Simulation summary

o-hafnia in Pca21, N-H pair (N_O–H_i), charge -1, spin 1/2, on the O site with 3 Hf at a mean 2.10 Å, about C1 symmetry, nucleus: Hf with 7 O at 2.06 to 2.26 Å, with the most spin by PBEsol on HSE06 geometries (remark: hardly checked against measurements for such a metal; this charge is never the stable one; the electron may be partly the host's own; the orbital term is left out, and may be large; the isotropic part lacks core polarization) → isotropic hyperfine coupling constant of ¹⁷⁷Hf 4.09 MHz, axial part (A∥ − A_iso)/2 of the ¹⁷⁷Hf hyperfine tensor 8.60 MHz
HfZrO4 (HZO) in Pc, W-O pair (W_Hf–O_i), polar orthorhombic phase, Hf and Zr in alternate (001) planes, charge -2, spin 1, about C1 symmetry, nucleus: Hf with 7 O at 2.05 to 2.24 Å, 3.5 Å from the atom with the most spin by HSE (remark: hardly checked against measurements for such a metal; the isotropic part lacks core polarization) → isotropic hyperfine coupling constant of ¹⁷⁷Hf 10.6 MHz, axial part (A∥ − A_iso)/2 of the ¹⁷⁷Hf hyperfine tensor 0.41 MHz